## Al3AsSb2 in P3m1, No. 156, -3% biaxial strain in the (11-20) plane
DFT (PBEsol) results
theoretical smallest direct gap: 0.191 eV

## B2 AlRu, -2.4% biaxial strain in the (001) plane
revTPSS results
remark: without LO-TO splitting
top optical phonon: 350 cm-1

## D03 GaFe3 in Fm-3m, No. 225
DFT (PBE) results
net moment: 1.5 μB/atom

## RuWC in R3m, No. 160
optB88-vdW results
volume: 12 Å³/atom

## Si3Ge2Sn in P3m1, No. 156, +2.4% biaxial strain in the (0001) plane
GFN1-xTB (tight binding) results
volume: 25 Å³/atom

## CdMnPI in Cm, +2% biaxial strain in the (001) plane
DFT (PBEsol) results
remark: doubtful
lattice constant c: 7.864 Å
shortest distance from P to its first shell of neighbours: 2.339 Å
strain normal to the (001) plane: -1.001 %

## Zn3Mg2S4Se in R3m, No. 160, on the lattice of Cd2Zn3S4Se
HSEsol results
theoretical band gap: 2.6 eV

## HfPdS4 in P2/m
rev-vdW-DF2 results
volume: 20 Å³/atom